Computed values

| Formula | Space group | System | Method | Remark | Result | observed |
|---|---|---|---|---|---|---|
| tetragonal Bi5SiS4 | I4/m, No. 87 | - | HISS | - | density of states N(E) averaged over approximately E_F ± 0.2 eV 0.358 states/eV per atom | - |
| trigonal Sr2SH2 | P-3m1, No. 164 | +6.75% shear deformation between [1-100] and [0001] | TPSS | - | calculated band gap E_g 2.17 eV | - |
| orthorhombic Hf2CaBaO6 | Pmm2, No. 25 | - | mBJ | - | calculated band gap E_g 5.04 eV | - |
| trigonal CuNi2 | P-3m1, No. 164 | - | LDA | - | orbital magnetic moment μ_L of the most magnetic species 0.037 μ_B | - |
| rhombohedral Cu4MoTi3 | R-3m, No. 166 | - | GGA-PBEsol | - | density of states N(E) averaged over approximately E_F ± 0.2 eV 0.993 states/eV per atom | - |
| 4H-zinc sulfide | - | uniaxial strain ε = +2% along [0001] | GGA-PBEsol | - | static dielectric constant ε_0 9.1 | unstrained ZnS (phase not stated): static permittivity 8 (polycrystal, Irtran 2, at 8.5-12 GHz) |
| In8As3Sb5 | C222 | -2.4% uniaxial strain along [100] | PET-OMat-S (machine-learned potential) | - | total energy per atom referenced to zero strain 7.191 meV/atom; tension-positive uniaxial stress -3.566 GPa | - |
| monoclinic FeLiI4 | P2/m, No. 10 | - | r2SCAN+rVV10 | - | density 4.916 g/cc; average distance from each atom to its closest neighbor 2.785 Å; a-axis length 7.080 Å; lattice parameter b 4.037 Å; lattice constant c 7.104 Å; interaxial angle β in the conventional cell 108.4 deg | - |
| tetragonal BaK2SiSe4 | I-42m, No. 121 | - | SG4 | - | cell volume per atom 32.9 Å^3/atom | - |
| orthorhombic NiVAs | Pnma, No. 62 | uniaxial strain ε = +1% along [100] | r²SCAN | - | a-axis length 6.223 Å; lattice parameter b 3.504 Å; lattice constant c 7.094 Å; density 7.924 g/cc; average distance from each atom to its closest neighbor 2.361 Å; shortest As–neighbor distance in the first coordination shell 2.277 Å | - |
| trigonal Zn4CdMgSe6 | P3m1, No. 156 | - | GGA-PBEsol | - | cell volume per atom 23.9 Å^3/atom | - |
| rhombohedral In4AgI5 | R-3m, No. 166 | - | r²SCAN | - | conduction-band effective mass 0.41 mₑ | - |
| tetragonal MnRu | P4/mmm, No. 123 | - | GGA-PBEsol | - | cell volume per atom 12.2 Å^3/atom | - |
| monoclinic Ti4PbO9 | C2, No. 5 | - | MACE-MPA-0 (machine-learned potential) | - | cell volume per atom 14.4 Å^3/atom | - |
| orthorhombic Sn3GeO8 | Immm, No. 71 | -2.4% equibiaxial strain in (001) | HSE | - | cell volume per atom 10.9 Å^3/atom | - |
| cubic PdMnFe2 | Fm-3m, No. 225 | - | GGA-PBEsol | doubtful | a-axis length 5.828 Å; average distance from each atom to its closest neighbor 2.524 Å; shortest Pd–neighbor distance in the first coordination shell 2.524 Å; distance from Pd to its farthest first-shell neighbor 2.524 Å | - |